DFT results

## C10H10BCl2F4Mo [Pmmn]
r2SCAN+rVV10 shifted to the HSE06 gap results
refractive index at 589 nm for light polarized along a: 1.81
refractive index nb at 589 nm: 1.92
refractive index n in the crystallographic c direction at λ = 589 nm: 1.86

## trigonal NaMgUBr6 [#163]
r2SCAN+U shifted to the HSE06 gap results
n⊥c (λ = 589 nm): 1.90
refractive index n in the crystallographic c direction at λ = 589 nm: 1.85

## trigonal LiTlHfF6 [#163]
r2SCAN shifted to the HSE06 gap results
n⊥c (λ = 589 nm): 1.56
refractive index n in the crystallographic c direction at λ = 589 nm: 1.57

## orthorhombic Ca2ZnAsP [#36]
r2SCAN shifted to the HSE06 gap results
refractive index at 589 nm for light polarized along a: 3.41
refractive index nb at 589 nm: 3.52
refractive index n in the crystallographic c direction at λ = 589 nm: 3.51